First-principles data

Co₄Cu₂Ni₅Pt in I4/mmm / r2SCAN meta-GGA / formation energy: -0.03 eV/atom